crystal; space group; functional; result; observed
MgMn4Ir2Pt5; P4/mmm; DFT-r2SCAN; "mass density 15.24 g/cc; cohesive energy Ec 5.25 eV/atom; total DOS at the Fermi energy 0.66 per eV per atom"; -
Pd₅Te₃; P4̄3m; r2SCAN+rVV10; "mass density 9.29 g/cc; energy relative to competing phases 231 meV/atom; cohesive energy Ec 3.86 eV/atom; total DOS at the Fermi energy 0.62 per eV per atom"; -
Mo₉Si; P6₃/mmc; DFT-r2SCAN; "mass density 9.39 g/cc; energy relative to competing phases 331 meV/atom; cohesive energy Ec 5.33 eV/atom; total DOS at the Fermi energy 0.58 per eV per atom"; -
CuY₃As₂O₂; P2₁/m; r2SCAN+rVV10; "mass density 5.94 g/cc; energy relative to competing phases 65 meV/atom; cohesive energy Ec 5.96 eV/atom; total DOS at the Fermi energy 0.07 per eV per atom"; -
CoAl2Si; C2/m; DFT-r2SCAN; "mass density 4.30 g/cc; energy relative to competing phases 211 meV/atom; cohesive energy Ec 4.29 eV/atom; total DOS at the Fermi energy 0.26 per eV per atom"; -
Al₂Cu₃Nd₄Ca₄O₁₆; Cmcm; DFT-r2SCAN; "mass density 5.92 g/cc; energy relative to competing phases 33 meV/atom; total DOS at the Fermi energy 0.00 per eV per atom"; -
CoBiSrSbO₆; Pbca; r2SCAN+U; "mass density 6.65 g/cc; energy relative to competing phases 17 meV/atom"; -
Rh₃Co₂; P3̄m1; DFT-r2SCAN; "mass density 11.00 g/cc; energy relative to competing phases 61 meV/atom; cohesive energy Ec 5.11 eV/atom; total DOS at the Fermi energy 0.91 per eV per atom"; -
Mo₂Cu₂Te₅; R3̄; r2SCAN+rVV10; "mass density 6.63 g/cc; energy relative to competing phases 129 meV/atom; cohesive energy Ec 3.74 eV/atom; total DOS at the Fermi energy 0.52 per eV per atom"; -
WNbS₄; Pm; r2SCAN+rVV10; "mass density 6.00 g/cc; energy relative to competing phases 14 meV/atom; cohesive energy Ec 5.64 eV/atom; total DOS at the Fermi energy 0.36 per eV per atom"; -
Ta₆Ti₈N₁₁; R3̄m; DFT-r2SCAN; "mass density 9.91 g/cc; cohesive energy Ec 7.10 eV/atom; total DOS at the Fermi energy 0.40 per eV per atom"; -
SrHfSnS5; C2/m; DFT-r2SCAN; "mass density 4.85 g/cc; cohesive energy Ec 4.75 eV/atom"; -
WZrTe₄; P1̄; r2SCAN+rVV10; "mass density 7.28 g/cc; energy relative to competing phases 18 meV/atom; cohesive energy Ec 4.63 eV/atom; total DOS at the Fermi energy 0.17 per eV per atom"; -
AuPdV; C2/m; DFT-r2SCAN; "mass density 12.71 g/cc; cohesive energy Ec 4.31 eV/atom; total DOS at the Fermi energy 0.331 per eV per atom"; -
Al₃CO₂; P321; r2SCAN+rVV10; "mass density 3.44 g/cc; energy relative to competing phases 184 meV/atom; cohesive energy Ec 5.88 eV/atom"; -
FeMn₃Ge₃; Cm; DFT-r2SCAN; "mass density 6.77 g/cc; energy relative to competing phases 82 meV/atom; cohesive energy Ec 3.79 eV/atom; total DOS at the Fermi energy 0.50 per eV per atom"; -
tin monoselenide (SnSe); R3̄m; r2SCAN+rVV10; "mass density 5.71 g/cc; cohesive energy Ec 3.50 eV/atom"; "SnSe (Pnma): cohesive energy = 619 kJ/mol, or 3.21 eV per atom (heats of formation); SnSe (orthorhombic, Pnma): density = 6.179 g/cm³ (300 K)"
FeLaPbSrO₆; P2₁; r2SCAN+U; "mass density 7.21 g/cc; energy relative to competing phases 35 meV/atom"; -
Fe2NbSb; P3m1; r2SCAN+rVV10; "mass density 8.60 g/cc; energy relative to competing phases 21 meV/atom; cohesive energy Ec 5.04 eV/atom; total DOS at the Fermi energy 0.18 per eV per atom"; -
Ca₂Bi₂P₃O₁₂Cl; P1; DFT-r2SCAN; "mass density 4.68 g/cc; energy relative to competing phases 30 meV/atom; cohesive energy Ec 5.18 eV/atom"; -
Au2MnIn; Fm-3m; DFT-r2SCAN; "mass density 13.00 g/cc; energy relative to competing phases 68 meV/atom; cohesive energy Ec 3.36 eV/atom; total DOS at the Fermi energy 0.36 per eV per atom"; -
Li₂Zn₆FeAlO₁₄C₂; Pc; r2SCAN+U; "mass density 4.31 g/cc; energy relative to competing phases 53 meV/atom"; -
ScPt4Al; I4/mmm; DFT-r2SCAN; "mass density 15.33 g/cc; energy relative to competing phases 52 meV/atom; cohesive energy Ec 6.13 eV/atom; total DOS at the Fermi energy 0.29 per eV per atom"; -
WS₄; P1̄; r2SCAN+rVV10; "mass density 4.71 g/cc; energy relative to competing phases 10 meV/atom; cohesive energy Ec 4.68 eV/atom"; -
ZnSr₂I₆; C2/m; DFT-r2SCAN; "mass density 4.14 g/cc; energy relative to competing phases 43 meV/atom; cohesive energy Ec 2.90 eV/atom"; -
MoMg₃; P4/nmm; DFT-r2SCAN; "mass density 3.43 g/cc; energy relative to competing phases 75 meV/atom; cohesive energy Ec 2.62 eV/atom; total DOS at the Fermi energy 0.49 per eV per atom"; -
ZnCr₂Sc; P4/nmm; DFT-r2SCAN; "mass density 5.61 g/cc; energy relative to competing phases 102 meV/atom; cohesive energy Ec 3.22 eV/atom; total DOS at the Fermi energy 0.37 per eV per atom"; -
Ni₃Co₃C; P3̄1m; DFT-r2SCAN; "mass density 8.53 g/cc; energy relative to competing phases 193 meV/atom; cohesive energy Ec 4.94 eV/atom; total DOS at the Fermi energy 0.67 per eV per atom"; -
PtMn₅As₂; P4mm; r2SCAN+rVV10; "mass density 8.77 g/cc; energy relative to competing phases 235 meV/atom; cohesive energy Ec 3.93 eV/atom; total DOS at the Fermi energy 0.37 per eV per atom"; -
YGaMoO6; P-6c2; DFT-r2SCAN; "mass density 5.30 g/cc; energy relative to competing phases 114 meV/atom; cohesive energy Ec 5.85 eV/atom"; -
ZrPtO₄; P2₁/c; DFT-r2SCAN; "mass density 8.10 g/cc; cohesive energy Ec 5.76 eV/atom"; -
RuB₃; Pmmn; DFT-r2SCAN; "mass density 6.61 g/cc; energy relative to competing phases 101 meV/atom; cohesive energy Ec 6.35 eV/atom; total DOS at the Fermi energy 0.24 per eV per atom"; -